Calculated properties

Crystal	Space group	experiment	Theory	Formation energy [eV/atom]
KBiO2	Fdd2	-	optB86b-vdW	-1.49
Ta$_3$SiBi$_2$	No. 2	-	r²SCAN+rVV10	-0.26
Mg$_3$N$_2$	No. 12	Mg3N2 (Ia-3): formation enthalpy -110.24 kcal/mol (298.15 K)	r²SCAN	-0.81
K$_2$CoO$_3$	No. 63	-	r²SCAN	-1.45